DFT results

According to r²SCAN, Ir₃VCa₂ in P6₃/mmc (remark: metallic, and in good metals electrons carry most of the heat) has an electronic thermal conductivity κe at 300 K estimated using the Wiedemann-Franz law of 21 W/m-K, a bulk-to-shear modulus ratio of 2.65, a longitudinal wave velocity of 4.63 km s⁻¹, a shear-wave speed cs of 2.32 km s⁻¹, a mean sound velocity vm of 2.60 km s⁻¹, a Debye temperature TD of 298 K and a lower limit of lattice thermal conductivity of 0.76 W/m-K.
According to r²SCAN, bcc K (remark: metallic, and in good metals electrons carry most of the heat) has an electronic thermal conductivity κe at 300 K estimated using the Wiedemann-Franz law of 210 W/m-K, a bulk-to-shear modulus ratio of 2.71, a longitudinal wave velocity of 2.47 km s⁻¹, a shear-wave speed cs of 1.23 km s⁻¹, a mean sound velocity vm of 1.38 km s⁻¹, a Debye temperature TD of 97 K and a lower limit of lattice thermal conductivity of 0.15 W/m-K. Experimentally, it has a longitudinal speed of sound of 2.275 km/s (298 K, quasi-isotropic), a transverse speed of sound of 1.22 km/s (293 K) and a Debye temperature of 91 K (calorimetric, limit T to 0 K).
At the r²SCAN level, ZnRu₃V₂ in P4/mmm (remark: metallic, and in good metals electrons carry most of the heat) shows an electronic thermal conductivity κe at 300 K estimated using the Wiedemann-Franz law of 21 W/m-K, a bulk-to-shear modulus ratio of 2.11, a longitudinal wave velocity of 6.34 km s⁻¹, a shear-wave speed cs of 3.42 km s⁻¹, a mean sound velocity vm of 3.82 km s⁻¹, a Debye temperature TD of 479 K and a lower limit of lattice thermal conductivity of 1.3 W/m-K.
According to r²SCAN, PtPdTi₂ in Cmmm (remark: metallic, and in good metals electrons carry most of the heat) has an electronic thermal conductivity κe at 300 K estimated using the Wiedemann-Franz law of 32 W/m-K, a bulk-to-shear modulus ratio of 2.38, a longitudinal wave velocity of 5.23 km s⁻¹, a shear-wave speed cs of 2.71 km s⁻¹, a mean sound velocity vm of 3.04 km s⁻¹, a Debye temperature TD of 364 K and a lower limit of lattice thermal conductivity of 0.96 W/m-K.